zinc(II) oxide, barium substitutional on zinc, neutral charge state
functional: r2SCAN
Ba self-force constant along the softest principal axis: 10.8 eV/Å²
on-site IFC of Ba (intermediate axis): 11.1 eV/Å²
Ba self-force constant along the stiffest principal axis: 11.1 eV/Å²